Simulation summary

- wurtzite cadmium telluride: DD-RSH-CAM with spin-orbit coupling computed lowest direct band-to-band transition energy minus band gap in DD-RSH-CAM 0.00 eV
- PbHfS3 in Pnma: HSEsol magnetization M 0.0 Bohr magnetons per atom
- IrPd11Au4Sn10Sb6 in P-3m1, (10-10) surface: the study of adsorption in HSE06+D4 (starting from r²SCAN's structures) (remark: on one of two sides that nearly tie) HSE06+D4 adsorption energy of sulfur -0.44 eV, difference in adsorption energies ΔE_ads(H) − ΔE_ads(S) from D4-corrected HSE06 0.06 eV
- In3AlSb2As2 in Pm: r²SCAN+rVV10 volume 30 Å³ per atom
- Sr2GaCrO6 in Fm-3m: r²SCAN+U magnetization M 0.1 Bohr magnetons per atom
- Cs2NaYH6 in Fm-3m: r²SCAN volume 20 Å³ per atom
- stillwellite-type BaBAsO5: HSE computed E_gap 5.9 eV
- ZnAl4P2Se4 in C222: the study of doping limits (r²SCAN, against HSE06's band edges) VBM-referenced Fermi energy at the hole-doping limit 1.10 eV, depth of the n-type pinning level below the bottom of the conduction band 0.19 eV, lower of the n-type and p-type doping limits 0.19 eV
- V18Si18As17Te in Cmm2: r²SCAN magnetization M 0.0 Bohr magnetons per atom
- Ta2V3O12 in Pbcn: r²SCAN (remark: the magnetic order is undecided) magnetization M 0.1 Bohr magnetons per atom
- Ti5Si3 (pentatitanium trisilicide) in P6_3/mcm: r²SCAN crystal elongation from the Wulff construction 1, ECS flatness 1.15, Wulff area ratio A_{hkl}/A_total for the dominant form 33 %, weighted surface energy of the Wulff shape 2.27 J m-2, E_f of a 5 nm nanoparticle -0.533 eV/atom, equilibrium morphology sphericity 0.97
- SrZn15SeS15 in Pmc21: r²SCANh E_f -1.1 eV/atom
- Cs2CuVTe4 in Fddd, neutral Cu vacancy (Vac_Cu), Cu-rich: r²SCAN+rVV10 defect formation enthalpy ΔHf 1.1 eV
- Rb2PaTaO6 in P63/mmc: r²SCAN volume 16 Å³ per atom
- Ti2Pt2N in P-3m1: r²SCAN magnetization M 0.0 Bohr magnetons per atom
- MgBeTe2 in I-42d: r²SCAN+rVV10 K0 48 GPa
- TiRh2Zn in Fm-3m: r²SCAN volume 14 Å³ per atom
- RbDySe2 in R-3m: the study of doping limits (r²SCAN+rVV10, against HSE06's band edges) VBM-referenced Fermi energy at the hole-doping limit -0.45 eV, depth of the n-type pinning level below the bottom of the conduction band -0.95 eV, larger of the doping-limit offsets EC − E_lim(n) and E_lim(p) − EV -0.45 eV
- LiCa6Co(SeO3)8 in I-4, gap: HSE06, wavelength: 589, thickness: 500: r²SCAN+U with independent particles and HSE06's gap, where absorption reaches 1 per μm absorption onset (α = 1 μm⁻¹) 1.80 eV
- NdVO3 in Pnma, (010) surface: r²SCAN surface energy per unit area 1.5 J m-2
- Ba3Sr9Bi4Br12 in Pmmm, (110) surface: r²SCAN surface energy per unit area 0.4 J m-2
- LiNi2Ga3 in P4/mmm, (001) surface: learned potential, on a structure that it relaxed and DFT didn't H adsorption energy from a machine-learned potential (geometry optimized with that potential, not DFT) -0.43 eV
- LuCoGeO5 in Pbam, (120) surface, no spin: r²SCAN (remark: perhaps lowered by a distortion) surface energy per unit area 1.8 J m-2
- CoNi2Pt in P4/mmm: r²SCAN maximum magnetic moment on an individual atom 2.11 μ_B, net magnetization 0.98 T, modulus of the electron spin polarization P(EF) 65 %, energy by which FM order is favored over the best competing order 80 meV per magnetic atom